| Formula | Method | Remark | Energy of substitutional Pd relative to the lowest-energy Pd configuration there [eV] | Energy of the Pd–vacancy pair on the Au lattice sites above the Pd ground-state configuration there [eV] |
|---|---|---|---|---|
| diffusion of Pd along the fcc Au Σ5 (310)[001] symmetric tilt GB | r²SCAN | this method missed its lab check | 0.00 | 0.20 |